First-principles data

## AlInSi₂O₇ (C2)
DFT-r2SCAN results
mean distance from the In site to its 6 nearest neighbours: 2.218 Å

## Sr₂YInAg₂Se₆ (Cm)
DFT-PBEsol results
mean distance from the In site to its 6 nearest neighbours: 2.777 Å

## ordered In₀.₄Sc₀.₆N (C2/m)
DFT-HSE06 results
mean distance from the In site to its 6 nearest neighbours: 2.306 Å